When F incorporated on the N sublattice adjacent to Li incorporated on the Ga sublattice (F_N–Li_Ga) in wurtzite gallium nitride (charge +1, spin 1/2, about Cs symmetry, nucleus: Ga with 4 N at 1.94 to 1.95 Å, 4.39 Å from the atom with the most spin, mean of 2 alike) is calculated with DD-PBE0 on HSE06 geometries (remark: the isotropic part lacks core polarization), the isotropic ⁶⁹Ga hyperfine coupling a is -8.78 MHz and the axial ⁶⁹Ga hyperfine coupling b (A∥ = a + 2b) is 0.99 MHz.